Simulation summary

* Co3NiPt5 (space group I4mm): r2SCAN meta-GGA density 16.54 g/cm³, energy above competing phases 5 meV/atom, cohesive energy 5.39 eV/atom, states at Fermi level 0.85 per eV per atom
* Mn1 Te6 Ti3 (space group R$\bar{3}$): r2SCAN meta-GGA density 6.08 g/cm³, energy above competing phases 12 meV/atom, cohesive energy 3.88 eV/atom, states at Fermi level 0.49 per eV per atom